Relaxed structures from a DFT study of interstitial Ta at the 1/2⟨111⟩ screw dislocation in Ta (Im-3m)

They can include metastable forms and reference structures, such as a clean host or a free molecule. Learned potentials proposed many of the starting structures, and made any amorphous part.

The defect in the dipole's cell (Ta406), relaxed in PBEsol with the first 198 atoms held:
406
Lattice="20.1175 -20.9409 1.3583 20.1175 20.9409 -1.3583 0 0 8.5265" pbc="T T T"
Ta 15.443 8.143 -0.408
Ta 23.48 12.792 -0.355
Ta 19.458 5.823 -0.274
Ta 19.456 10.471 -0.34
Ta 19.476 1.164 -0.065
Ta 6.075 5.815 -0.018
Ta 15.485 -1.178 0.117
Ta 10.098 3.543 0.249
Ta 4.705 -1.177 0.336
Ta 10.095 8.146 0.263
Ta 11.452 -3.509 0.509
Ta 14.115 5.815 0.529
Ta 26.17 12.791 0.496
Ta 11.443 -8.153 0.598
Ta 18.118 8.146 0.607
Ta 22.138 10.472 0.596
Ta 8.746 1.156 0.714
Ta 4.737 3.485 0.741
Ta 22.138 15.115 0.682
Ta 18.129 3.491 0.756
Ta 7.401 -5.836 0.891
Ta 14.124 1.143 0.868
Ta 18.154 -1.172 1.024
Ta 8.749 5.826 1.104
Ta 18.168 -5.827 1.238
Ta 3.366 -3.504 1.169
Ta 7.351 -1.213 1.179
Ta 22.187 -12.796 1.279
Ta 18.167 -10.471 1.303
Ta 22.187 -8.145 1.292
Ta 14.141 -3.52 1.258
Ta 26.201 -10.47 1.424
Ta 14.135 -8.151 1.41
Ta 12.771 8.145 1.365
Ta 3.385 1.16 1.489
Ta 12.771 3.489 1.484
Ta 16.779 10.472 1.513
Ta 24.824 10.471 1.48
Ta 10.095 -5.832 1.634
Ta 10.096 -1.192 1.639
Ta 16.785 5.818 1.579
Ta 20.797 8.15 1.568
Ta 20.796 12.794 1.581
Ta 24.825 15.109 1.56
Ta 16.803 1.158 1.829
Ta 7.421 3.49 1.853
Ta 6.049 -3.521 2.023
Ta 16.823 -3.507 2.117
Ta 12.84 -1.213 2.105
Ta 20.849 -10.471 2.239
Ta 20.847 -5.822 2.173
Ta 11.442 5.825 2.249
Ta 24.862 -12.799 2.291
Ta 16.826 -8.151 2.261
Ta 12.789 -5.837 2.379
Ta 6.066 1.143 2.444
Ta 15.443 8.143 2.435
Ta 19.456 10.471 2.502
Ta 23.48 12.792 2.488
Ta 11.444 1.152 2.59
Ta 15.453 3.483 2.594
Ta 19.458 5.823 2.568
Ta 8.746 -8.153 2.663
Ta 8.739 -3.509 2.764
Ta 19.476 1.164 2.777
Ta 6.075 5.815 2.825
Ta 19.502 -3.498 3.03
Ta 15.485 -1.178 2.959
Ta 23.519 -15.124 3.134
Ta 10.098 3.543 3.091
Ta 10.095 8.146 3.105
Ta 23.526 -10.471 3.228
Ta 19.508 -8.149 3.173
Ta 15.482 -5.833 3.197
Ta 4.705 -1.177 3.178
Ta 26.17 12.791 3.339
Ta 27.534 -12.796 3.361
Ta 11.443 -8.153 3.44
Ta 11.452 -3.509 3.352
Ta 14.115 5.815 3.371
Ta 18.118 8.146 3.449
Ta 22.138 10.472 3.438
Ta 22.138 15.115 3.524
Ta 8.746 1.156 3.556
Ta 4.737 3.485 3.583
Ta 18.129 3.491 3.598
Ta 7.401 -5.836 3.733
Ta 14.124 1.143 3.71
Ta 18.154 -1.172 3.866
Ta 8.749 5.826 3.946
Ta 3.366 -3.504 4.011
Ta 7.351 -1.213 4.021
Ta 22.187 -12.796 4.121
Ta 18.167 -10.471 4.145
Ta 22.187 -8.145 4.134
Ta 18.168 -5.827 4.08
Ta 14.141 -3.52 4.1
Ta 12.771 8.145 4.207
Ta 26.201 -10.47 4.266
Ta 14.135 -8.151 4.252
Ta 3.385 1.16 4.331
Ta 12.771 3.489 4.326
Ta 24.824 10.471 4.322
Ta 16.785 5.818 4.422
Ta 20.797 8.15 4.41
Ta 16.779 10.472 4.355
Ta 20.796 12.794 4.423
Ta 24.825 15.109 4.402
Ta 10.095 -5.832 4.476
Ta 10.096 -1.192 4.481
Ta 16.803 1.158 4.671
Ta 7.421 3.49 4.695
Ta 6.049 -3.521 4.865
Ta 12.84 -1.213 4.947
Ta 20.846 -5.822 5.015
Ta 16.823 -3.507 4.959
Ta 24.862 -12.799 5.134
Ta 20.849 -10.471 5.081
Ta 16.826 -8.151 5.103
Ta 11.441 5.825 5.091
Ta 12.789 -5.837 5.221
Ta 6.066 1.143 5.286
Ta 15.443 8.143 5.277
Ta 19.456 10.471 5.344
Ta 23.48 12.792 5.33
Ta 11.444 1.152 5.432
Ta 15.453 3.483 5.436
Ta 19.458 5.823 5.41
Ta 8.746 -8.153 5.505
Ta 8.739 -3.509 5.606
Ta 19.476 1.164 5.619
Ta 6.075 5.815 5.667
Ta 15.485 -1.178 5.801
Ta 19.502 -3.498 5.872
Ta 10.098 3.543 5.934
Ta 10.094 8.146 5.947
Ta 23.519 -15.124 5.976
Ta 19.508 -8.149 6.015
Ta 15.482 -5.833 6.039
Ta 4.705 -1.177 6.02
Ta 23.526 -10.471 6.07
Ta 27.534 -12.796 6.204
Ta 11.452 -3.509 6.194
Ta 14.115 5.815 6.213
Ta 26.17 12.791 6.181
Ta 11.443 -8.153 6.282
Ta 18.118 8.146 6.291
Ta 22.138 10.472 6.28
Ta 8.746 1.156 6.398
Ta 4.736 3.485 6.425
Ta 18.129 3.491 6.441
Ta 22.138 15.115 6.365
Ta 7.401 -5.836 6.575
Ta 14.124 1.143 6.553
Ta 18.154 -1.172 6.708
Ta 8.749 5.826 6.788
Ta 18.168 -5.827 6.922
Ta 3.366 -3.504 6.854
Ta 14.141 -3.52 6.942
Ta 7.351 -1.213 6.863
Ta 22.187 -12.796 6.963
Ta 18.167 -10.471 6.987
Ta 22.187 -8.145 6.976
Ta 12.771 8.145 7.049
Ta 26.201 -10.47 7.108
Ta 14.135 -8.151 7.094
Ta 3.385 1.16 7.173
Ta 12.771 3.489 7.168
Ta 16.779 10.472 7.197
Ta 24.824 10.471 7.163
Ta 24.825 15.109 7.244
Ta 10.095 -5.832 7.318
Ta 10.096 -1.192 7.323
Ta 16.785 5.818 7.263
Ta 20.797 8.15 7.252
Ta 20.796 12.794 7.264
Ta 16.803 1.158 7.513
Ta 7.421 3.49 7.536
Ta 6.049 -3.521 7.707
Ta 16.823 -3.507 7.802
Ta 12.839 -1.213 7.789
Ta 20.849 -10.471 7.924
Ta 16.826 -8.151 7.946
Ta 20.847 -5.822 7.858
Ta 11.442 5.825 7.933
Ta 24.862 -12.799 7.976
Ta 12.789 -5.837 8.063
Ta 6.066 1.143 8.128
Ta 8.746 -8.153 8.347
Ta 11.444 1.152 8.274
Ta 15.453 3.483 8.277
Ta 8.739 -3.509 8.448
Ta 19.502 -3.498 8.715
Ta 23.519 -15.124 8.819
Ta 23.526 -10.471 8.913
Ta 19.508 -8.149 8.858
Ta 15.482 -5.833 8.882
Ta 27.534 -12.796 9.046
Ta 20.811 17.438 -1.1
Ta 11.43 10.461 -0.609
Ta 27.514 10.48 -0.524
Ta 23.473 8.161 -0.355
Ta 15.447 12.794 -0.415
Ta 19.464 15.117 -0.258
Ta 23.454 3.517 -0.206
Ta 34.321 3.591 -0.142
Ta 19.49 19.771 -0.019
Ta 23.491 -1.165 0.077
Ta 30.214 5.863 0.301
Ta 27.518 -3.477 0.398
Ta 36.932 -1.168 0.381
Ta 27.526 -8.154 0.529
Ta 26.161 8.166 0.506
Ta 14.108 10.465 0.466
Ta 18.121 12.794 0.611
Ta 26.095 3.539 0.668
Ta 22.125 5.835 0.669
Ta 31.563 -5.859 0.76
Ta 29.868 1.466 0.774
Ta 18.136 17.449 0.773
Ta 22.139 1.17 0.882
Ta 33.1 1.386 0.927
Ta 26.156 -1.148 1.046
Ta 32.912 5.866 1.026
Ta 22.172 -3.491 1.144
Ta 35.578 -3.491 1.1
Ta 18.188 -15.097 1.215
Ta 31.565 -1.256 1.201
Ta 28.862 8.174 1.319
Ta 14.13 -12.776 1.409
Ta 26.183 -5.818 1.362
Ta 12.772 12.776 1.357
Ta 28.721 3.677 1.52
Ta 10.09 -10.46 1.639
Ta 30.208 -8.163 1.623
Ta 30.187 -3.597 1.628
Ta 35.72 1.212 1.575
Ta 24.791 5.851 1.561
Ta 16.8 15.116 1.58
Ta 20.792 3.5 1.714
Ta 20.812 17.438 1.741
Ta 24.779 1.182 1.804
Ta 20.845 -19.777 1.906
Ta 34.242 -5.837 1.867
Ta 20.821 -1.167 1.966
Ta 16.864 -17.402 2.084
Ta 20.856 -15.112 2.148
Ta 24.844 -3.487 2.143
Ta 31.542 3.589 2.086
Ta 31.559 8.17 2.096
Ta 28.827 -1.171 2.169
Ta 34.29 -1.145 2.228
Ta 11.43 10.456 2.231
Ta 16.827 -12.78 2.255
Ta 24.858 -8.144 2.304
Ta 2.038 -1.175 2.277
Ta 27.517 10.479 2.318
Ta 12.788 -10.463 2.436
Ta 27.473 5.893 2.416
Ta 15.454 12.78 2.426
Ta 28.873 -10.477 2.496
Ta 28.851 -5.847 2.48
Ta 38.311 1.177 2.464
Ta 23.471 8.159 2.487
Ta 23.452 3.518 2.641
Ta 19.469 15.116 2.583
Ta 27.414 1.222 2.668
Ta 34.303 3.565 2.716
Ta 32.911 -3.547 2.788
Ta 19.498 19.769 2.826
Ta 23.483 -1.165 2.919
Ta 19.525 -17.432 2.993
Ta 15.499 -15.075 3.181
Ta 19.514 -12.785 3.16
Ta 23.515 -5.82 3.161
Ta 27.514 -3.5 3.241
Ta 36.944 -1.163 3.231
Ta 30.206 5.868 3.164
Ta 15.482 -10.463 3.265
Ta 14.107 10.459 3.308
Ta 27.528 -8.153 3.368
Ta 30.127 1.233 3.36
Ta 26.159 8.172 3.353
Ta 26.125 3.535 3.517
Ta 22.125 5.835 3.513
Ta 18.125 12.794 3.455
Ta 31.549 -5.867 3.601
Ta 32.989 1.231 3.551
Ta 18.143 17.442 3.62
Ta 22.14 1.171 3.726
Ta 31.556 -1.24 3.785
Ta 22.185 -17.448 3.944
Ta 35.597 -3.505 3.942
Ta 26.16 -1.156 3.889
Ta 32.911 5.858 3.869
Ta 22.171 -3.494 3.987
Ta 18.187 -15.098 4.058
Ta 26.176 -5.826 4.205
Ta 28.862 8.171 4.169
Ta 12.77 12.759 4.202
Ta 14.138 -12.767 4.25
Ta 28.815 3.562 4.334
Ta 35.662 1.194 4.403
Ta 24.806 5.846 4.407
Ta 16.802 15.114 4.43
Ta 10.094 -10.46 4.48
Ta 30.206 -8.177 4.461
Ta 30.191 -3.591 4.457
Ta 24.793 1.179 4.636
Ta 20.796 3.5 4.557
Ta 20.811 17.437 4.582
Ta 20.844 -19.777 4.748
Ta 34.257 -5.88 4.704
Ta 20.825 -1.167 4.809
Ta 16.859 -17.415 4.929
Ta 31.587 3.55 4.886
Ta 31.56 8.16 4.944
Ta 20.858 -15.112 4.989
Ta 24.843 -3.49 4.993
Ta 28.824 -1.172 4.974
Ta 34.297 -1.205 5.03
Ta 16.831 -12.779 5.098
Ta 24.855 -8.148 5.148
Ta 2.042 -1.175 5.12
Ta 11.43 10.455 5.074
Ta 27.517 10.476 5.162
Ta 12.789 -10.462 5.278
Ta 28.87 -10.48 5.339
Ta 28.846 -5.863 5.313
Ta 38.309 1.171 5.3
Ta 27.503 5.859 5.253
Ta 23.476 8.157 5.329
Ta 15.45 12.784 5.273
Ta 19.467 15.113 5.425
Ta 27.404 1.22 5.498
Ta 23.465 3.513 5.48
Ta 34.343 3.603 5.543
Ta 32.966 -3.691 5.601
Ta 19.486 19.766 5.667
Ta 19.525 -17.433 5.835
Ta 23.495 -1.163 5.763
Ta 30.108 1.251 5.948
Ta 15.502 -15.078 6.017
Ta 19.515 -12.786 6.002
Ta 23.516 -5.82 6.003
Ta 30.209 5.845 6.006
Ta 15.48 -10.467 6.108
Ta 27.514 -3.51 6.084
Ta 36.948 -1.167 6.075
Ta 27.526 -8.155 6.211
Ta 33.16 1.247 6.175
Ta 26.168 8.159 6.195
Ta 14.109 10.459 6.151
Ta 18.124 12.791 6.296
Ta 31.537 -5.899 6.45
Ta 31.618 -1.605 6.365
Ta 26.138 3.543 6.36
Ta 22.129 5.832 6.352
Ta 18.139 17.44 6.46
Ta 22.139 1.17 6.566
Ta 26.184 -1.162 6.734
Ta 32.902 5.849 6.719
Ta 22.184 -17.449 6.786
Ta 22.172 -3.493 6.828
Ta 35.598 -3.497 6.806
Ta 18.187 -15.1 6.9
Ta 26.179 -5.821 7.048
Ta 28.863 8.165 7.011
Ta 12.774 12.77 7.044
Ta 14.137 -12.776 7.093
Ta 28.823 3.533 7.154
Ta 24.802 5.85 7.248
Ta 10.094 -10.464 7.322
Ta 30.207 -8.176 7.309
Ta 30.152 -3.641 7.318
Ta 35.685 1.196 7.261
Ta 16.795 15.12 7.265
Ta 20.794 3.5 7.398
Ta 24.792 1.179 7.479
Ta 20.839 -19.78 7.591
Ta 34.239 -5.842 7.566
Ta 20.824 -1.167 7.65
Ta 31.579 3.459 7.724
Ta 16.87 -17.418 7.772
Ta 20.856 -15.114 7.83
Ta 24.843 -3.489 7.832
Ta 28.899 -1.133 7.836
Ta 31.488 0.357 7.826
Ta 31.555 8.168 7.783
Ta 16.832 -12.778 7.939
Ta 34.207 -1.109 7.916
Ta 24.856 -8.145 7.99
Ta 2.04 -1.175 7.962
Ta 12.789 -10.463 8.119
Ta 38.304 1.174 8.142
Ta 27.497 5.859 8.081
Ta 28.871 -10.478 8.182
Ta 28.849 -5.853 8.166
Ta 27.364 1.21 8.335
Ta 32.888 -3.523 8.497
Ta 19.526 -17.432 8.678
Ta 19.515 -12.786 8.844
Ta 23.516 -5.82 8.846
Ta 15.498 -15.08 8.864
Ta 15.481 -10.464 8.95
Ta 22.185 -17.448 9.629

The defect in the dipole's cell (Ta406), relaxed in PBEsol with the first 204 atoms held:
406
Lattice="20.1175 -20.9409 1.3583 20.1175 20.9409 -1.3583 0 0 8.5265" pbc="T T T"
Ta 15.443 8.143 -0.408
Ta 23.48 12.792 -0.355
Ta 19.458 5.823 -0.274
Ta 19.456 10.471 -0.34
Ta 19.476 1.164 -0.065
Ta 6.075 5.815 -0.018
Ta 15.485 -1.178 0.117
Ta 10.098 3.543 0.249
Ta 4.705 -1.177 0.336
Ta 10.095 8.146 0.263
Ta 11.452 -3.509 0.509
Ta 14.115 5.815 0.529
Ta 14.104 10.471 0.475
Ta 26.17 12.791 0.496
Ta 11.443 -8.153 0.598
Ta 18.118 8.146 0.607
Ta 22.138 10.472 0.596
Ta 8.746 1.156 0.714
Ta 4.737 3.485 0.741
Ta 22.138 15.115 0.682
Ta 18.129 3.491 0.756
Ta 7.401 -5.836 0.891
Ta 14.124 1.143 0.868
Ta 18.154 -1.172 1.024
Ta 8.749 5.826 1.104
Ta 18.168 -5.827 1.238
Ta 3.366 -3.504 1.169
Ta 7.351 -1.213 1.179
Ta 22.187 -12.796 1.279
Ta 18.167 -10.471 1.303
Ta 22.187 -8.145 1.292
Ta 14.141 -3.52 1.258
Ta 26.201 -10.47 1.424
Ta 14.135 -8.151 1.41
Ta 12.771 8.145 1.365
Ta 3.385 1.16 1.489
Ta 12.771 3.489 1.484
Ta 16.779 10.472 1.513
Ta 24.824 10.471 1.48
Ta 10.095 -5.832 1.634
Ta 10.096 -1.192 1.639
Ta 16.785 5.818 1.579
Ta 20.797 8.15 1.568
Ta 20.796 12.794 1.581
Ta 24.825 15.109 1.56
Ta 16.803 1.158 1.829
Ta 7.421 3.49 1.853
Ta 6.049 -3.521 2.023
Ta 16.823 -3.507 2.117
Ta 12.84 -1.213 2.105
Ta 20.849 -10.471 2.239
Ta 20.847 -5.822 2.173
Ta 11.442 5.825 2.249
Ta 24.862 -12.799 2.291
Ta 16.826 -8.151 2.261
Ta 12.789 -5.837 2.379
Ta 6.066 1.143 2.444
Ta 15.443 8.143 2.435
Ta 28.875 -10.47 2.5
Ta 19.456 10.471 2.502
Ta 23.48 12.792 2.488
Ta 11.444 1.152 2.59
Ta 15.453 3.483 2.594
Ta 19.458 5.823 2.568
Ta 8.746 -8.153 2.663
Ta 8.739 -3.509 2.764
Ta 19.476 1.164 2.777
Ta 6.075 5.815 2.825
Ta 19.502 -3.498 3.03
Ta 15.485 -1.178 2.959
Ta 23.519 -15.124 3.134
Ta 10.098 3.543 3.091
Ta 10.095 8.146 3.105
Ta 23.526 -10.471 3.228
Ta 19.508 -8.149 3.173
Ta 15.482 -5.833 3.197
Ta 4.705 -1.177 3.178
Ta 14.104 10.471 3.317
Ta 26.17 12.791 3.339
Ta 27.534 -12.796 3.361
Ta 11.443 -8.153 3.44
Ta 11.452 -3.509 3.352
Ta 14.115 5.815 3.371
Ta 18.118 8.146 3.449
Ta 22.138 10.472 3.438
Ta 22.138 15.115 3.524
Ta 8.746 1.156 3.556
Ta 4.737 3.485 3.583
Ta 18.129 3.491 3.598
Ta 7.401 -5.836 3.733
Ta 14.124 1.143 3.71
Ta 18.154 -1.172 3.866
Ta 8.749 5.826 3.946
Ta 3.366 -3.504 4.011
Ta 7.351 -1.213 4.021
Ta 22.187 -12.796 4.121
Ta 18.167 -10.471 4.145
Ta 22.187 -8.145 4.134
Ta 18.168 -5.827 4.08
Ta 14.141 -3.52 4.1
Ta 12.771 8.145 4.207
Ta 26.201 -10.47 4.266
Ta 14.135 -8.151 4.252
Ta 3.385 1.16 4.331
Ta 12.771 3.489 4.326
Ta 24.824 10.471 4.322
Ta 16.785 5.818 4.422
Ta 20.797 8.15 4.41
Ta 16.779 10.472 4.355
Ta 20.796 12.794 4.423
Ta 24.825 15.109 4.402
Ta 10.095 -5.832 4.476
Ta 10.096 -1.192 4.481
Ta 16.803 1.158 4.671
Ta 7.421 3.49 4.695
Ta 6.049 -3.521 4.865
Ta 12.84 -1.213 4.947
Ta 20.846 -5.822 5.015
Ta 16.823 -3.507 4.959
Ta 24.862 -12.799 5.134
Ta 20.849 -10.471 5.081
Ta 16.826 -8.151 5.103
Ta 11.441 5.825 5.091
Ta 12.789 -5.837 5.221
Ta 28.875 -10.47 5.342
Ta 6.066 1.143 5.286
Ta 15.443 8.143 5.277
Ta 19.456 10.471 5.344
Ta 23.48 12.792 5.33
Ta 11.444 1.152 5.432
Ta 15.453 3.483 5.436
Ta 19.458 5.823 5.41
Ta 8.746 -8.153 5.505
Ta 8.739 -3.509 5.606
Ta 19.476 1.164 5.619
Ta 6.075 5.815 5.667
Ta 15.485 -1.178 5.801
Ta 19.502 -3.498 5.872
Ta 10.098 3.543 5.934
Ta 10.094 8.146 5.947
Ta 23.519 -15.124 5.976
Ta 19.508 -8.149 6.015
Ta 15.482 -5.833 6.039
Ta 4.705 -1.177 6.02
Ta 23.526 -10.471 6.07
Ta 27.534 -12.796 6.204
Ta 11.452 -3.509 6.194
Ta 14.115 5.815 6.213
Ta 14.104 10.471 6.159
Ta 26.17 12.791 6.181
Ta 11.443 -8.153 6.282
Ta 18.118 8.146 6.291
Ta 22.138 10.472 6.28
Ta 8.746 1.156 6.398
Ta 4.736 3.485 6.425
Ta 18.129 3.491 6.441
Ta 22.138 15.115 6.365
Ta 7.401 -5.836 6.575
Ta 14.124 1.143 6.553
Ta 18.154 -1.172 6.708
Ta 8.749 5.826 6.788
Ta 18.168 -5.827 6.922
Ta 3.366 -3.504 6.854
Ta 14.141 -3.52 6.942
Ta 7.351 -1.213 6.863
Ta 22.187 -12.796 6.963
Ta 18.167 -10.471 6.987
Ta 22.187 -8.145 6.976
Ta 12.771 8.145 7.049
Ta 26.201 -10.47 7.108
Ta 14.135 -8.151 7.094
Ta 3.385 1.16 7.173
Ta 12.771 3.489 7.168
Ta 16.779 10.472 7.197
Ta 24.824 10.471 7.163
Ta 24.825 15.109 7.244
Ta 10.095 -5.832 7.318
Ta 10.096 -1.192 7.323
Ta 16.785 5.818 7.263
Ta 20.797 8.15 7.252
Ta 20.796 12.794 7.264
Ta 16.803 1.158 7.513
Ta 7.421 3.49 7.536
Ta 6.049 -3.521 7.707
Ta 16.823 -3.507 7.802
Ta 12.839 -1.213 7.789
Ta 20.849 -10.471 7.924
Ta 16.826 -8.151 7.946
Ta 20.847 -5.822 7.858
Ta 11.442 5.825 7.933
Ta 24.862 -12.799 7.976
Ta 12.789 -5.837 8.063
Ta 6.066 1.143 8.128
Ta 28.875 -10.47 8.185
Ta 8.746 -8.153 8.347
Ta 11.444 1.152 8.274
Ta 15.453 3.483 8.277
Ta 8.739 -3.509 8.448
Ta 19.502 -3.498 8.715
Ta 23.519 -15.124 8.819
Ta 23.526 -10.471 8.913
Ta 19.508 -8.149 8.858
Ta 15.482 -5.833 8.882
Ta 27.534 -12.796 9.046
Ta 20.818 17.433 -1.097
Ta 11.431 10.466 -0.603
Ta 27.517 10.48 -0.527
Ta 23.474 8.166 -0.357
Ta 15.446 12.793 -0.402
Ta 19.464 15.112 -0.254
Ta 23.43 3.544 -0.204
Ta 34.355 3.604 -0.182
Ta 19.506 19.756 -0.018
Ta 23.477 -1.188 0.084
Ta 30.213 5.841 0.278
Ta 27.53 -3.484 0.417
Ta 36.965 -1.203 0.377
Ta 27.532 -8.151 0.534
Ta 26.169 8.171 0.5
Ta 18.121 12.79 0.616
Ta 26.063 3.584 0.68
Ta 22.117 5.843 0.667
Ta 31.562 -5.846 0.784
Ta 29.324 1.263 0.789
Ta 18.143 17.436 0.784
Ta 22.122 1.168 0.879
Ta 33.501 1.286 0.866
Ta 32.909 5.829 1.008
Ta 22.167 -3.5 1.145
Ta 35.586 -3.501 1.129
Ta 26.155 -1.17 1.065
Ta 31.579 -1.217 1.143
Ta 18.195 -15.091 1.209
Ta 28.869 8.167 1.311
Ta 14.13 -12.782 1.398
Ta 26.191 -5.821 1.371
Ta 12.772 12.784 1.373
Ta 28.706 3.7 1.54
Ta 10.094 -10.466 1.632
Ta 30.211 -8.156 1.632
Ta 30.224 -3.579 1.647
Ta 35.886 1.195 1.623
Ta 24.784 5.864 1.558
Ta 16.796 15.11 1.595
Ta 20.783 3.505 1.712
Ta 20.816 17.431 1.745
Ta 24.735 1.188 1.795
Ta 20.855 -19.778 1.906
Ta 34.241 -5.832 1.898
Ta 31.544 3.457 1.941
Ta 20.815 -1.174 1.965
Ta 16.895 -17.379 2.071
Ta 20.861 -15.108 2.146
Ta 24.841 -3.492 2.146
Ta 31.561 8.152 2.075
Ta 16.826 -12.775 2.249
Ta 28.843 -1.251 2.246
Ta 11.431 10.463 2.238
Ta 24.861 -8.146 2.307
Ta 2.043 -1.18 2.279
Ta 34.278 -1.176 2.254
Ta 27.522 10.478 2.314
Ta 12.789 -10.467 2.43
Ta 27.468 5.9 2.409
Ta 15.447 12.79 2.441
Ta 28.864 -5.843 2.492
Ta 38.384 1.176 2.486
Ta 23.474 8.165 2.488
Ta 23.435 3.528 2.638
Ta 19.465 15.113 2.589
Ta 27.333 1.202 2.711
Ta 34.295 3.56 2.701
Ta 32.899 -3.531 2.839
Ta 19.499 19.761 2.829
Ta 23.475 -1.174 2.918
Ta 19.54 -17.42 2.989
Ta 30.223 5.833 3.123
Ta 15.505 -15.076 3.168
Ta 19.514 -12.783 3.157
Ta 23.52 -5.823 3.164
Ta 36.953 -1.183 3.237
Ta 15.48 -10.463 3.26
Ta 27.52 -3.522 3.271
Ta 30.131 1.198 3.281
Ta 27.534 -8.151 3.375
Ta 26.167 8.177 3.35
Ta 32.986 1.224 3.532
Ta 26.106 3.553 3.518
Ta 22.123 5.839 3.512
Ta 18.121 12.793 3.46
Ta 31.556 -5.851 3.63
Ta 18.139 17.439 3.628
Ta 22.13 1.17 3.717
Ta 32.915 5.843 3.833
Ta 22.19 -17.444 3.944
Ta 26.149 -1.175 3.905
Ta 31.562 -1.214 3.886
Ta 22.172 -3.498 3.988
Ta 35.585 -3.513 3.968
Ta 18.19 -15.094 4.053
Ta 14.133 -12.779 4.234
Ta 26.188 -5.829 4.215
Ta 28.871 8.16 4.159
Ta 12.77 12.781 4.216
Ta 28.814 3.546 4.325
Ta 35.659 1.182 4.413
Ta 24.81 5.853 4.406
Ta 16.793 15.115 4.439
Ta 10.096 -10.465 4.475
Ta 30.21 -8.164 4.473
Ta 30.212 -3.566 4.489
Ta 24.783 1.18 4.619
Ta 20.794 3.503 4.556
Ta 20.812 17.434 4.585
Ta 34.239 -5.844 4.742
Ta 20.867 -19.779 4.758
Ta 20.823 -1.173 4.807
Ta 31.598 3.538 4.779
Ta 16.866 -17.412 4.922
Ta 31.56 8.148 4.917
Ta 20.859 -15.108 4.988
Ta 24.846 -3.498 4.999
Ta 28.852 -1.189 5.027
Ta 16.827 -12.779 5.09
Ta 2.042 -1.179 5.122
Ta 34.287 -1.2 5.061
Ta 11.43 10.464 5.081
Ta 24.859 -8.148 5.151
Ta 27.507 5.855 5.243
Ta 27.52 10.474 5.157
Ta 12.787 -10.468 5.271
Ta 28.86 -5.847 5.329
Ta 38.312 1.17 5.308
Ta 23.478 8.16 5.328
Ta 15.446 12.791 5.285
Ta 19.465 15.111 5.429
Ta 27.428 1.221 5.475
Ta 23.459 3.521 5.474
Ta 34.328 3.571 5.519
Ta 32.92 -3.577 5.671
Ta 19.499 19.76 5.67
Ta 19.528 -17.43 5.833
Ta 23.49 -1.175 5.76
Ta 30.176 1.203 5.904
Ta 15.495 -15.085 6.003
Ta 19.514 -12.784 6
Ta 23.518 -5.825 6.007
Ta 30.21 5.827 5.97
Ta 15.48 -10.465 6.102
Ta 27.526 -3.516 6.109
Ta 36.96 -1.178 6.077
Ta 27.531 -8.151 6.219
Ta 33.152 1.184 6.218
Ta 26.174 8.161 6.191
Ta 22.125 5.839 6.349
Ta 18.122 12.791 6.301
Ta 26.139 3.557 6.35
Ta 31.55 -5.858 6.47
Ta 22.103 1.17 6.545
Ta 18.148 17.434 6.471
Ta 31.589 -1.375 6.614
Ta 26.173 -1.172 6.735
Ta 32.925 5.862 6.671
Ta 22.186 -17.447 6.787
Ta 22.171 -3.501 6.83
Ta 35.59 -3.496 6.825
Ta 18.186 -15.099 6.89
Ta 28.867 8.159 7
Ta 14.135 -12.773 7.08
Ta 26.185 -5.824 7.058
Ta 12.773 12.783 7.058
Ta 35.712 1.192 7.238
Ta 28.84 3.503 7.153
Ta 24.799 5.863 7.243
Ta 10.095 -10.468 7.315
Ta 30.211 -8.16 7.318
Ta 30.177 -3.591 7.34
Ta 16.792 15.117 7.279
Ta 24.66 1.191 7.435
Ta 20.786 3.507 7.395
Ta 20.846 -19.781 7.595
Ta 34.235 -5.832 7.586
Ta 20.818 -1.176 7.649
Ta 31.637 3.565 7.608
Ta 16.88 -17.411 7.759
Ta 20.857 -15.112 7.828
Ta 24.844 -3.496 7.839
Ta 28.89 -1.133 7.833
Ta 31.558 8.154 7.763
Ta 16.828 -12.775 7.93
Ta 34.224 -1.153 7.914
Ta 24.86 -8.147 7.993
Ta 2.047 -1.179 7.964
Ta 12.785 -10.466 8.115
Ta 31.43 0.886 8.111
Ta 38.329 1.17 8.141
Ta 27.498 5.856 8.064
Ta 28.859 -5.839 8.177
Ta 27.093 1.225 8.224
Ta 32.899 -3.517 8.537
Ta 19.537 -17.429 8.675
Ta 15.514 -15.075 8.849
Ta 19.515 -12.782 8.84
Ta 23.519 -5.823 8.849
Ta 15.478 -10.465 8.945
Ta 22.192 -17.445 9.629
